Simulation summary

At the PBEsol level, AlBN2 (space group Cm, no. 8) (uniaxial [010] strain of +4.5%) shows a volume of 8.8 Å³ per atom.
At the HSE06@PBE level, YAlO3 (space group Pnma) (+2% uniaxial strain along [001]) shows a calculated smallest direct gap of 7.507 eV.
At the PBE+rVV10L level, a 2D form of WNbS2Se2 shows a density of states within about 0.2 eV of the Fermi level of 0.421 states/eV per atom.
According to PBEsol, monoclinic LiBO2 (uniaxially strained by -2.25% along [001], zero transverse strain) has a mean electron effective mass of 0.62 electron masses.